Calculated properties

Formula; Symmetry; System; Method; Electronic density of states near the Fermi level (within about 0.2 eV) [states/eV per atom]
trigonal Ti2N; P-31m; (10-11) surface plane, 12.9 Å film; HISS; 0.403